{"formula": "CuNi2", "sg": "I4/mmm", "case": "biaxial ε∥ = +2%, (001) plane", "xc": "PBEsol", "length of lattice vector a [Å]": 2.518, "lattice parameter c [Å]": 10.23, "calculated density [g/cm3]": 9.268, "mean NN distance [Å]": 2.440, "distance from nickel to the closest atom in its first coordination shell [Å]": 2.416, "longest center-to-vertex distance in the Ni coordination polyhedron [Å]": 2.518}